{"formula": "interstitial H near the interface of SiO2 on Si(001)", "case": "7.1 Å into the Si from interface 1, bonded to 2 Si at charge +1, bonded to 1 Si at charge -1", "xc": "HISS", "remark": "one site in one model; its depth differs with its charge; the same calculation in HSE06 missed its lab check", "energy of the +1/-1 charge transition level above the valence-band maximum of silicon [eV]": 1.07}